[ωB97M-V/SMD//B3LYP-D4] Sn–O bond cleavage in the tin silicate cluster model Sn(OH)₃–OSi(OH)₃ by HF with H₃O⁺ in aqueous solution, with 3 extra waters treated explicitly, 1 mol L⁻¹ preassembled etchant, metal first coordinates the incoming group (remark: this method missed its lab check; includes the metal's uptake of water; the metal may hold too few waters; forms with a further bridge, which can be much lower, were left out): Eel(reactant complex) − Eel(separated reactants) = -141.7 kJ mol⁻¹, ΔE_elec of TS1 (Sn-F formation) vs. separated reactants = -115.9 kJ mol⁻¹, electronic energy of the first intermediate (bond intact, new non-water ligand on the metal) relative to the separated reactants = -180.5 kJ mol⁻¹, electronic energy ΔE of the second TS (transfer of 2 H) measured from the separated reactants = -141.5 kJ mol⁻¹, IM2 electronic energy vs. isolated reactants (non-water ligand added to metal, target bond unbroken) = -152.1 kJ mol⁻¹, relative electronic energy of TS3 (Sn-O scission, separated reactants set to zero) = -115.3 kJ mol⁻¹
[ωB97M-V/SMD//B3LYP-D4] the aqueous cleavage of the Si-O bond of Si(OH)3-OSiH3 (a cluster model of SiO2) by water (helped by NH3), 3 further explicit waters, etchant at 1 mol/L, associative path (remark: this method missed its lab check): Eel(reactant complex) − Eel(separated reactants) = -52.2 kJ mol⁻¹, electronic energy of TS1 (Si–O bond formation and H transfer) relative to the separated reactants = -12.9 kJ mol⁻¹, E_elec rel. to isolated reactants (INT, adduct) = -48.9 kJ mol⁻¹, electronic energy of TS2 (Si-O bond cleavage) relative to the separated reactants = -15.3 kJ mol⁻¹, ΔEel(separated reactants → product complex) = -50.0 kJ mol⁻¹
[ωB97M-V/SMD//B3LYP-D4] aqueous Si–Si bond cleavage in SiH(SiH₃)₂-SiH₃ (a cluster model of silicon) by H2O with the assistance of HF, direct reaction in 1 M etchant without forming an adduct, 3 extra explicit solvent waters (remark: this method missed its lab check): Eel(reactant complex) − Eel(separated reactants) = -22.0 kJ mol⁻¹, electronic energy of the transition state relative to the separated reactants (Si-O forms, Si-Si breaks and 5 H transfers) = 109.0 kJ/mol, ΔEel(separated reactants → product complex) = -69.5 kJ mol⁻¹
[ωB97M-V/SMD//B3LYP-D4] aqueous Si-N scission with the HF/H₃O⁺ pair as the etchant (Si(NH₂)₃-N(CH₃)₂ cluster for SiCN), associative mechanism, 3 additional explicit waters, preformed etchant complex at 1 mol/L (remark: this method missed its lab check): Eel(reactant complex) − Eel(separated reactants) = -131.7 kJ mol⁻¹, ΔE_elec of TS1 (Si-F formation) vs. separated reactants = -127.5 kJ mol⁻¹, E_elec rel. to isolated reactants (INT, adduct) = -232.6 kJ mol⁻¹, electronic energy of TS2 (Si-N bond cleavage) relative to the separated reactants = -163.1 kJ mol⁻¹, ΔEel(separated reactants → product complex) = -316.0 kJ mol⁻¹
[ωB97M-V/SMD//B3LYP-D4] the aqueous cleavage of the Si-Si bond of Si(OH)3-SiH3 (a cluster model of silicon) by water, 2 further explicit waters, in pure water, associative path (remark: this method missed its lab check): Eel(reactant complex) − Eel(separated reactants) = -43.0 kJ mol⁻¹, electronic energy of the first transition state (Si–O bond formation with 2 hydrogen transfers) with respect to the isolated reactants = 34.6 kJ mol⁻¹, first-intermediate (adduct) electronic energy relative to the free reactants = 33.4 kJ mol⁻¹, TS2 electronic energy (H transfer, vs. free reactants) = 33.4 kJ mol⁻¹, electronic energy ΔE of intermediate 2 (adduct) referenced to the free reactants = 6.4 kJ mol⁻¹, electronic energy of the third transition state relative to the separated reactants (Si-Si breaks) = 59.7 kJ/mol
[ωB97M-V/SMD//B3LYP-D4] the aqueous cleavage of the Ga-O bond of Ga(OH)2(H2O)-OSi(OH)3 (a cluster model of a silicate of Ga) by F⁻, 3 further explicit waters, etchant at 1 mol/L, a path on which the metal first binds the new group (remark: this method missed its lab check; includes the metal's uptake of water; the metal may hold too few waters; forms with a further bridge, which can be much lower, were left out): Eel(reactant complex) − Eel(separated reactants) = -98.1 kJ mol⁻¹, ΔE_elec of TS1 (Ga-F formation) vs. separated reactants = -75.8 kJ mol⁻¹, electronic energy of the first intermediate (bond intact, new non-water ligand on the metal) relative to the separated reactants = -117.1 kJ mol⁻¹, electronic energy ΔE of the second TS (transfer of 2 H) measured from the separated reactants = -59.5 kJ mol⁻¹, IM2 electronic energy vs. isolated reactants (non-water ligand added to metal, target bond unbroken) = -88.5 kJ mol⁻¹, relative electronic energy of TS3 (Ga-O scission, separated reactants set to zero) = -82.6 kJ mol⁻¹
[ωB97M-V/SMD//B3LYP-D4] Si–Si bond rupture in aqueous medium with HF as the etching species (silicon represented by the cluster SiF₃–SiH₃), 3 additional explicit water molecules, 1 M etchant, associative mechanism (remark: this method missed its lab check): Eel(reactant complex) − Eel(separated reactants) = -26.8 kJ mol⁻¹, electronic energy of the first transition state (Si–F bond formation with 2 hydrogen transfers) with respect to the isolated reactants = -21.1 kJ mol⁻¹, E_elec rel. to isolated reactants (INT, adduct) = -52.0 kJ mol⁻¹, electronic energy of the second transition state relative to the separated reactants (Si-O forms, Si-Si breaks and H transfer) = 60.8 kJ/mol, ΔEel(separated reactants → product complex) = -157.2 kJ mol⁻¹
[ωB97M-V/SMD//B3LYP-D4] Si–Si bond rupture in aqueous medium with HF as the etching species (silicon represented by the cluster Si(OH)₃–SiH₂OH), 3 additional explicit water molecules, 1 M etchant, associative mechanism (remark: this method missed its lab check): Eel(reactant complex) − Eel(separated reactants) = -45.7 kJ mol⁻¹, electronic energy of TS1 (Si–F bond formation and H transfer) relative to the separated reactants = -15.1 kJ mol⁻¹, first-intermediate (adduct) electronic energy relative to the free reactants = -40.8 kJ mol⁻¹, electronic energy at the second saddle point (breaking Si···Si bond) with the separated reactants taken as zero = 7.1 kJ mol⁻¹, ΔE_elec of INT2 (bond broken, new group on the center) vs. separated reactants = -17.0 kJ mol⁻¹, ΔE_elec of the third TS (2 H transfers) relative to the isolated reactants = -2.8 kJ mol⁻¹
[ωB97M-V/SMD//B3LYP-D4] water-induced Si–O bond rupture facilitated by aqueous H₃PO₄ in the organosilicate low-k model compound Si(CH₃)₃-OSiH₃, direct reaction in 1 M etchant without forming an adduct, 3 extra explicit solvent waters (remark: this method missed its lab check): Eel(reactant complex) − Eel(separated reactants) = -37.5 kJ mol⁻¹, electronic energy of the transition state relative to the separated reactants (Si-O forms, Si-O breaks and 2 H transfers) = 36.3 kJ/mol, ΔEel(separated reactants → product complex) = -20.0 kJ mol⁻¹
[ωB97M-V/SMD//B3LYP-D4] oxidation of the Si–Ge bond in the SiGe cluster model SiH(GeH₃)(OH)-GeH₃ by H₂O₂ in aqueous solution, 3 additional explicit water molecules, 1 M etchant, stepwise oxidation (remark: this method missed its lab check): Eel(reactant complex) − Eel(separated reactants) = -37.7 kJ mol⁻¹, electronic energy of TS1 (Si–O bond formation and H transfer) relative to the separated reactants = 18.1 kJ mol⁻¹, first-intermediate (adduct) electronic energy relative to the free reactants = 17.0 kJ mol⁻¹, TS2 electronic energy (H transfer, vs. free reactants) = 37.0 kJ mol⁻¹, electronic energy ΔE of intermediate 2 (adduct) referenced to the free reactants = -10.5 kJ mol⁻¹, electronic energy of the third transition state relative to the separated reactants (Ge-O forms, Si-Ge breaks, O-O breaks and H transfer) = 36.7 kJ/mol
[ωB97M-V/SMD//B3LYP-D4] the aqueous cleavage of the Si-O bond of Si(OH)3-OSiH3 (a cluster model of SiO2) by two HF, 3 further explicit waters, etchant at 1 mol/L, its parts already together, associative path (remark: this method missed its lab check): Eel(reactant complex) − Eel(separated reactants) = -42.0 kJ mol⁻¹, electronic energy of TS1 (Si–F bond formation and H transfer) relative to the separated reactants = -17.3 kJ mol⁻¹, first-intermediate (adduct) electronic energy relative to the free reactants = -34.9 kJ mol⁻¹, electronic energy ΔE of the second TS (transfer of 3 H) measured from the separated reactants = -24.6 kJ mol⁻¹, electronic energy ΔE of intermediate 2 (adduct) referenced to the free reactants = -34.0 kJ mol⁻¹, relative electronic energy of TS3 (Si-O scission, separated reactants set to zero) = -28.9 kJ mol⁻¹
[ωB97M-V/SMD//B3LYP-D4] the aqueous cleavage of the Si-N bond of Si(OH)2-NH in the ring Si(OH)2NH(SiH2NH)2 (a cluster model of silicon nitride) by water, 3 further explicit waters, in pure water, direct path with no adduct (remark: this method missed its lab check): Eel(reactant complex) − Eel(separated reactants) = -41.3 kJ mol⁻¹, electronic energy of the transition state relative to the separated reactants (Si-O forms, Si-N breaks and 3 H transfers) = 42.1 kJ/mol, ΔEel(separated reactants → product complex) = -78.9 kJ mol⁻¹